Formula, Space group, Functional, Remark, ΔH_mix relative to KNa₂YCl₆ (R3) and KNa₂YBr₆ (R3) [meV atom⁻¹]
KNa₂YBrCl₅, "P1, triclinic", vdW-DF-C09, doubtful: it includes the strain energy of another functional's geometry, -1.331